Simulation summary

Q: What does DFT-HSE06 give for ZrTiMoO₆ [Cm]?
A: The magnetic moment is 0.2 μB per atom.

Task: estimate the WC result for PbSi6CGe6 [Cm] (-0.5% biaxial strain in the (001) plane).
Answer: calculated band gap 0.0 eV

Q: What does PET-OMat-S (machine-learned potential) give for MoRu₁₂ [Im3̄]?
A: The bulk modulus is 269 GPa.

Task: estimate the rev-vdW-DF2 result for AsS₂ [Pa3̄].
Answer: density of states within about 0.4 eV of the Fermi level 0.706 states/eV per atom and energy relative to the C2/m structure 259.7 meV/atom

Q: What does r²SCAN+D3(BJ) give for germane (GeH₄) [I4̄3m]?
A: The onset of strong absorption (10 per μm) is 6.907 eV, the reflectance at 589 nm is 5.950 %, the refractive index at 589 nm is 1.645, the extinction coefficient at 589 nm is 0.000, the refractive index at 193 nm is 2.265 and the extinction coefficient at 193 nm is 0.000.

Q: What does evGW@r²SCAN give for Al₇PAs₂Sb₄ [R3m]?
A: The calculated band gap is 1.4 eV.

Q: What does DFT-r2SCAN give for Y₆ScGaN₈ [P2/m]?
A: The onset of strong absorption (10 per μm) is 1.745 eV, the reflectance at 589 nm is 29.09 %, the refractive index at 589 nm is 3.154, the extinction coefficient at 589 nm is 0.733, the refractive index at 193 nm is 2.562 and the extinction coefficient at 193 nm is 1.360.

Q: What does DFT-PBEsol give for PuRuB₄ [Cmmm] (+2% uniaxial strain along [010]) (remark: not the ground state)?
A: The calculated band gap is 0.0 eV.

Task: estimate the PET-OMat-S (machine-learned potential) result for HfTi₅C₄ [P3m1] (at 16 GPa).
Answer: volume 12 Å³ per atom

Task: estimate the HISS result for PtZn [Pmmn].
Answer: density of states within about 0.2 eV of the Fermi level 0.249 states/eV per atom and mean Fermi velocity 10.52 10⁵ m/s

Q: What does DFT-HSE06 give for TiCoSi [P6̄2m] (-4.5% biaxial strain in the (10-10) plane)?
A: The density of states within about 0.2 eV of the Fermi level is 0.359 states/eV per atom.

Task: estimate the DFT-PBEsol result for inverse spinel magnesium orthotitanate [Imma].
Answer: electron effective mass 1.43 electron masses

Task: estimate the DFT-PBEsol result for Hf₂TiNi₄Ge₄ [Immm] (+1.6% uniaxial strain along [010]).
Answer: density of states within about 0.4 eV of the Fermi level 0.459 states/eV per atom, energy relative to the unstrained cell 2.155 meV/atom and uniaxial stress, positive in tension 3.149 GPa

Q: What does rev-vdW-DF2 give for tantalum disulfide (TaS₂) [R3̄m] (+2% uniaxial strain along [0001])?
A: The density of states within about 0.2 eV of the Fermi level is 0.499 states/eV per atom, the energy relative to the unstrained cell is 0.935 meV/atom and the uniaxial stress, positive in tension is 0.884 GPa.

Q: What does PET-OMat-S (machine-learned potential) give for YbBiO₄ [I4₁/amd] (remark: without LO-TO splitting)?
A: The highest zone-center phonon is 662 cm⁻¹.

Task: estimate the MGGAC result for orthorhombic CsPbBr3 [Pnma] (-2.4% uniaxial strain along [010], other dimensions held).
Answer: median energy of the optical transitions 7.170 eV

Task: estimate the PBEsol+D3(BJ) result for boron antimonide (BSb) [P4₂/mnm] (+2.4% shear strain between [110] and [001]).
Answer: electron effective mass 0.35 electron masses

Q: What does SevenNet-0 (machine-learned potential) give for Ge3ZrO8 [P-42m]?
A: The volume is 11 Å³ per atom.

Task: estimate the DFT-HSE06 result for Hf₄C₃ [R3̄m].
Answer: density of states within about 0.2 eV of the Fermi level 0.340 states/eV per atom

Task: estimate the DFT-PBEsol result for MnAgIn₂Te₄ [I4̄2m] (-3% biaxial strain in the (001) plane).
Answer: volume 32 Å³ per atom

Task: estimate the N12 result for Pt₂AuCu₂Pd₃ [C2/m].
Answer: density of states within about 0.2 eV of the Fermi level 0.811 states/eV per atom

Q: What does DFT-PBEsol give for K₂Li₂HfS₄ [C2/m]?
A: The formation energy is -1.5 eV per atom.

Task: estimate the DFT-HSE06 result for gallium niobate (GaNbO₄) [C2/m].
Answer: calculated band gap 5.1 eV

Q: What does EAM (force field) give for FeCo₈ [I4/mmm]?
A: The volume is 11 Å³ per atom.

Task: estimate the DFT-r2SCAN result for BaLaFeRuO₆ [P4̄2₁m].
Answer: density of states within about 0.4 eV of the Fermi level 0.232 states/eV per atom, spin polarisation near the Fermi level -66.85 %, largest spin moment on one atom 3.915 μB and energy relative to the I-4 order 23.55 meV/atom

Task: estimate the DFT-PBEsol result for ZrHfMoN₃ [I4mm].
Answer: formation energy -1.4 eV per atom

Task: estimate the PET-MAD-S 1.6 (machine-learned potential) result for Hf4N3 [C2/m].
Answer: formation energy -1.7 eV per atom

Task: estimate the DFT (LDA) result for a sheet of TiS2 (on the lattice of HfS2).
Answer: ionization energy 6.4 eV

Task: estimate the r²SCAN+D3(BJ) result for GaB₃N₄ [Imm2].
Answer: electron effective mass 0.61 electron masses

Task: estimate the HSE06+D3 result for sulfur (S) [C2/c] (at 2 GPa).
Answer: electron effective mass 0.69 electron masses

Task: estimate the HSE06+D3(BJ) result for C₁₆H₃₀Si₂ [P1̄] (at 2 GPa).
Answer: lowest optical phonon at the zone centre (negative if imaginary) 68.63 cm⁻¹

Task: estimate the PBEsol+DMFT result for MoAlO2 [R-3m] (at 12 GPa).
Answer: largest lasting moment of a d shell in the paramagnet 0.113 μB, largest instantaneous moment of a d shell 1.607 μB and mass enhancement of the quasiparticles 1.110